Calculated properties

Substitutional Ta on the Np site (next to 4 O and 2 S) in Np4SO3 [Pm-3m, No. 221] (12.5% Ta) was studied in PBEsol+U (remark: doubtful), where its density of states within about 0.4 eV of the Fermi level equals 0.400 states/eV per atom and its spin polarisation near the Fermi level equals 3.33 %.
Within HSE12s, the (0 1 0) facet of wurtzite-derived orthorhombic ZnSnN2 [Pna2_1, No. 33] (10.1 Å film) is found to have a calculated band gap of 1.57 eV.